{"formula": "CsLiPuBr6", "sg": "P-31c", "xc": "r2SCAN+U", "local magnetic moment on Pu [μ_B]": 4.03, "local magnetic moment on Br [μ_B]": -0.04}
{"formula": "MnBr₂F₈", "sg": "P1̄", "xc": "r2SCAN+rVV10", "local magnetic moment on Mn [μ_B]": 3.11, "local magnetic moment on Br [μ_B]": 0.09}
{"formula": "Ni₄CuSe₈", "sg": "F4̄3m", "xc": "DFT-r2SCAN", "local magnetic moment on Ni [μ_B]": 0.06}
{"formula": "C10H12MnN2O8S2", "sg": "P21/c", "xc": "r2SCAN+rVV10", "local magnetic moment on Mn [μ_B]": 4.23}
{"formula": "OsCe₃", "sg": "Pnma", "xc": "DFT-r2SCAN", "local magnetic moment on Os [μ_B]": -0.12}
{"formula": "RuPbF₆", "sg": "P1̄", "xc": "DFT-r2SCAN", "local magnetic moment on Ru [μ_B]": 1.17}
{"formula": "PuGeF₇", "sg": "P2₁", "xc": "DFT-r2SCAN", "local magnetic moment on Pu [μ_B]": 4.39}
{"formula": "MnFeNiSn", "sg": "F-43m", "xc": "DFT-r2SCAN", "local magnetic moment on Mn [μ_B]": 3.55}
{"formula": "EuCrP₂O₈", "sg": "C2/c", "xc": "r2SCAN+U", "local magnetic moment on Eu [μ_B]": 6.17, "local magnetic moment on Cr [μ_B]": 2.27}
{"formula": "VPa₃Li₃Se₈", "sg": "R3̄m", "xc": "DFT-r2SCAN", "local magnetic moment on Pa [μ_B]": 1.14, "local magnetic moment on V [μ_B]": 2.42}
{"formula": "Ti4TaFe", "sg": "C2/m", "xc": "DFT-r2SCAN", "local magnetic moment on Ta [μ_B]": 0.05, "local magnetic moment on Fe [μ_B]": -0.78}
{"formula": "NiFe₂Y", "sg": "R3̄m", "xc": "DFT-r2SCAN", "local magnetic moment on Fe [μ_B]": 2.76}
{"formula": "MnBaKO₄", "sg": "Pnma", "xc": "r2SCAN+U", "local magnetic moment on Mn [μ_B]": 1.53}
{"formula": "MnAg₃Cl₇", "sg": "Cm", "xc": "r2SCAN+U+rVV10", "local magnetic moment on Mn [μ_B]": 3.85}
{"formula": "CuIrNi₂", "sg": "Pmm2", "xc": "DFT-r2SCAN", "local magnetic moment on Ir [μ_B]": 0.43, "local magnetic moment on Cu [μ_B]": 0.03}
{"formula": "ZnRhNi₂", "sg": "I4/mmm", "xc": "DFT-r2SCAN", "local magnetic moment on Ni [μ_B]": 0.60, "local magnetic moment on Rh [μ_B]": 0.43}
{"formula": "PaY₂K₂Se₆", "sg": "C2/m", "xc": "r2SCAN+rVV10", "local magnetic moment on Pa [μ_B]": 0.96}
{"formula": "ordered Mn₃Ge₀.₅Si₀.₅", "sg": "Amm2", "xc": "DFT-r2SCAN", "local magnetic moment on Ge [μ_B]": -0.07, "local magnetic moment on Si [μ_B]": -0.07}
{"formula": "Ni₅Mn", "sg": "Cm", "xc": "DFT-r2SCAN", "local magnetic moment on Mn [μ_B]": 3.55}
{"formula": "FrEuI3", "sg": "Cmcm", "xc": "r2SCAN+rVV10", "local magnetic moment on Eu [μ_B]": 6.93}
{"formula": "NiZnEu₂O₆", "sg": "P2₁/c", "xc": "r2SCAN+U", "local magnetic moment on Eu [μ_B]": 5.99, "local magnetic moment on Ni [μ_B]": 0.11}
{"formula": "U₂CeRb₂S₆", "sg": "C2/m", "xc": "r2SCAN+rVV10", "local magnetic moment on Ce [μ_B]": 1.02, "local magnetic moment on U [μ_B]": 2.26}
{"formula": "Ca3Hg", "sg": "Pnma", "xc": "DFT-r2SCAN", "local magnetic moment on Hg [μ_B]": -0.11}
{"formula": "Na₆IF₁₂", "sg": "R3̄", "xc": "DFT-r2SCAN", "local magnetic moment on I [μ_B]": 0.08}